Simulation summary

Formula  Space group  Case  Functional  Remark  Result
3C-SiC (space group F-43m) doped with 3.0×10²¹ cm⁻³ Cd occupying 6.25% of the Si sites  -  periodic charge-neutral doping, pristine r2SCAN lattice constants, SOC not included  TASK on r²SCAN geometries  not checked against measurements; its carriers are neither clearly free nor bound; the valence band edge is ill-defined  calculated centre of gravity of the majority-spin impurity band in the band gap above the top of the valence band 0.12 eV; calculated E<sub>bottom</sub>(in-gap impurity band, majority spin) − E<sub>V</sub> -0.09 eV; calculated upper limit of the majority-spin band of impurity gap states above the valence-band maximum (VBM) 0.29 eV; in-gap impurity band filling (majority spin) 100 %; Cd contribution to the majority-spin impurity band in the band gap 15 %; in-gap IB weight on the NN atoms of Cd (majority spin, ↑) 38 %
hexagonal gallium mononitride  -  complex of As at the N position and Sc at the Ga position, charge +2, spin 1, about Cs symmetry, nucleus: As with 3 Ga at 2.39 to 2.41 Å and 1 Sc at 2.52 Å, part of the defect and with the most spin  DD-PBE0 on HSE06 geometries  -  ⁷⁵As NQCC -264 MHz; net spin within the atom's Voronoi cell 0.777 electrons
Sn diffusion along the coincidence interface of Cu(111) with Ta-terminated trigonal Ta2N(0001)  -  matched at 13:9 surface cells, rotated by 13.9°, Ta2N strained by -1.2% and -1.2%  RPBE  the same calculation in r2SCAN missed its lab check; an idealized interface  migration energy of the substitutional tin–copper vacancy complex along [-101] 1.10 eV; migration energy of the substitutional tin–copper vacancy complex along [1-21] 1.10 eV
SiC  F-43m  Ta on Si's site at the Si core of the 90° Shockley partial, Burgers vector 1/6⟨112⟩, line along ⟨110⟩, glide plane (111), core structure: glide set, with the double-period reconstruction, one defect per 12.3 Å of line  r2SCAN  this method missed its lab check in Si  E<sub>b</sub> to the dislocation (E<sub>b</sub> > 0 attractive), E<sub>F</sub> − E<sub>VBM</sub> = 0.52 eV 0.90 eV; E<sub>b</sub> to the dislocation (E<sub>b</sub> > 0 attractive), E<sub>F</sub> − E<sub>VBM</sub> = 1.72 eV 0.98 eV
quartz (silicon(IV) oxide)  P3<sub>2</sub>21, No. 154  complex of Ge at the Si position and Cu in an interstitial position, charge 0, spin 1/2, about C1 symmetry, nucleus: O with 2 Si at 1.65 to 1.66 Å and 1 Cu at 1.98 Å, 1.98 Å from the atom with the most spin  r²SCAN on HSE06 geometries  this charge is never the stable one  net spin within the atom's Voronoi cell 0.021 electrons
β-gallium sesquioxide  C2/m, No. 12  complex of Sn at the Ga position and a vacant O site, on an Ga site with 6 O neighbours (mean 2.00 Å) and an O site with 4 Ga neighbours (mean 2.01 Å), total moment 1 μB at q = +2 and 0 μB at q = +1, metastable geometry at q = +2 and +1  HISS  one charge is never the lowest (negative U); the pair isn't bound at some charges; such values missed their lab check  vertical emission energy for recombination of a conduction band electron with the defect in charge state +2 0.85 eV; E<sub>opt</sub> (vertical), electron photoionization to the conduction band from charge +1 3.65 eV
the gas-phase ligand exchange CoCl2 + Zn(C2H5)2 → Co(C2H5)Cl + Zn(C2H5)Cl  -  -  collision-limit rate theory on CCSD(T)//ωB97X-D3(BJ)  not checked against measurements; no saddle was found, and the real rate may be far lower; the pair may be trapped as a complex  log10 rate constant (upper bound, cm3 molecule-1 s-1, 100 °C, high-P limit) -9.8; log10 rate constant (upper bound, cm3 molecule-1 s-1, 200 °C, high-P limit) -9.6; log10 rate constant (upper bound, cm3 molecule-1 s-1, 300 °C, high-P limit) -9.6; log10 rate constant (upper bound, cm3 molecule-1 s-1, 400 °C, high-P limit) -9.5
titanium carbosilicide (Ti<sub>3</sub>SiC<sub>2</sub>)  P6<sub>3</sub>/mmc, No. 194  Ta at the Ti position, lowest-energy inequivalent site  r2SCAN  not checked against measurements  defect formation energy of dissolved Ta, chemical potentials fixed by bulk Ta and bulk Ti 0.17 eV